First-principles data

According to r²SCAN with HSE06's shift, amorphous Hf0.52Lu0.48O1.76 (remark: a learned potential made the glass) has a theoretical Tauc band gap of 5.464 eV and a real part of the refractive index at 633 nm of 2.033.

At the r²SCAN with HSE06's shift level, amorphous Al0.75Mg0.25OxNy (N/(N+O) = 0.2) (remark: a learned potential made the glass) shows a theoretical Tauc band gap of 4.396 eV and a real part of the refractive index at 633 nm of 1.751.

According to r²SCAN with HSE06's shift, amorphous Si0.43Al0.34B0.23O1.715 (remark: a learned potential made the glass) has a theoretical Tauc band gap of 6.918 eV and a real part of the refractive index at 633 nm of 1.523.

According to r²SCAN with HSE06's shift, amorphous Si0.88B0.12OxNy (N/(N+O) = 0.51) (remark: a learned potential made the glass) has a theoretical Tauc band gap of 5.276 eV and a real part of the refractive index at 633 nm of 1.760.

According to r²SCAN with HSE06's shift, amorphous Hf81Al19 oxide (remark: a learned potential made the glass) has a theoretical Tauc band gap of 5.470 eV and a real part of the refractive index at 633 nm of 2.049.

According to r²SCAN with HSE06's shift, amorphous Si0.47Y0.31Al0.22O1.735 (remark: a learned potential made the glass) has a theoretical Tauc band gap of 6.322 eV and a real part of the refractive index at 633 nm of 1.694.

According to r²SCAN with HSE06's shift, amorphous As19Ge9S72 (remark: a learned potential made the glass; this method failed a lab check: Tauc gap, between like materials) has a theoretical Tauc band gap of 2.409 eV.

According to r²SCAN with HSE06's shift, amorphous Hf0.52Si0.25Zr0.23O2 (remark: a learned potential made the glass) has a theoretical Tauc band gap of 5.331 eV and a real part of the refractive index at 633 nm of 1.966.

According to r²SCAN with HSE06's shift, amorphous Ge47Se28Te25 (remark: a learned potential made the glass; this method failed a lab check: Tauc gap, between like materials) has a theoretical Tauc band gap of 0.534 eV.

At the r²SCAN with HSE06's shift level, amorphous Ge47In13Te40 (remark: a learned potential made the glass; this method failed a lab check: Tauc gap, between like materials) shows a theoretical Tauc band gap of 0.250 eV.

At the r²SCAN with HSE06's shift level, amorphous Ge42Sb7Se21Te30 (remark: a learned potential made the glass; this method failed a lab check: Tauc gap, between like materials) shows a theoretical Tauc band gap of 0.569 eV.

According to r²SCAN with HSE06's shift, amorphous B0.5Y0.28Mg0.22O1.39 (remark: a learned potential made the glass) has a theoretical Tauc band gap of 6.537 eV and a real part of the refractive index at 633 nm of 1.722.